When Ca2YPt4Ge3 (space group P-4m2) is calculated with DFT-r2SCAN, the number of 4p electrons per germanium atom in filled states is 3.1 and the germanium 4p band centre (filled states only, Fermi level at zero) is -3.66 eV.
When In2VCl5 (space group Imm2) is calculated with r²SCAN+U+rVV10, the effective hole mass in the layer plane is 1.6 m₀, the hole DOS effective mass is 0.72 m₀, the Nv at room temperature is 1.5e+19 cm⁻³, the energy separation to the next valence band of the same spin is 0.33 eV and the absolute VBM↑–VBM↓ separation is 0.59 eV.
When triclinic C₂₀H₂₀N₁₀NiO₂S₄ (space group P1̄, No. 2) is calculated with r²SCAN+rVV10, the calculated minimum direct band gap is 1.68 eV.
We ran DFT-r2SCAN on monoclinic LaNi₃Cu₉ (space group C2/m, No. 12) and found that its DOS at the Fermi level is 0.45 per eV per atom.
We ran r²SCAN+SOC on NiAs-type chromium monotelluride and found that its MAE per unit volume is 1.68 MJ/m³, its magnetic anisotropy ΔE is 0.50 meV per magnetic atom, its anisotropy field is 4.3 T, its hardness parameter κ is 1.48, its upper limit of the energy product is 192 kJ/m³ and its net spin magnetization is 0.98 T. In experiments on it, the magnetic anisotropy constant is -0.15 MJ/m³ (hexagonal, 283 K, K1) and the saturation magnetisation is 0.31 T (NiAs type, 293 K).
We ran DFT-HSE06 on monoclinic BaH₄I₂O₁₀·2H₂O (space group C2/c, No. 15) and found that its calculated bandgap energy is 4.15 eV.
We ran DFT-r2SCAN on orthorhombic Ba₃Ca₄Sn₄ (space group Immm, No. 71) and found that its shear modulus G is 21.2 GPa, its E is 51.7 GPa, its Poisson's ratio is 0.22, its crystallographic density Dx is 4.31 g cm⁻³, its bulk modulus under hydrostatic loading is 30.4 GPa and its elastic anisotropy index Aᵁ is 0.51.
When TaFeCoPt (space group Pmmm) is calculated with DFT-r2SCAN, the ε2^inter(3 eV) is 30 and the ε2^inter(5 eV) is 8.8.